Computed values

According to r2SCAN, Pt$_4$Sc$_7$Y$_3$ (space group C2/m) has a volume of 22.6 Å^3/atom.

According to r2SCAN, EuF$_6$LaNa (space group P3) has a volume of 14.1 Å^3/atom.